Computed values

Formula & Space group & System & Functional & Lowest optical phonon at the zone centre (negative if imaginary) [cm⁻¹] \\
\hline
ordered Si$_{0.1}$Ge$_{0.9}$ & No. 119 & -0.8% axial strain in the [110] direction & PBEsol & 60.92 \\